Computed values

HSE06 gives Ca2NiO6Pd (R-3) (R-3-type order, 100% pairs of dissimilar atoms) an energy relative to the R3 order of 1.447 meV/atom.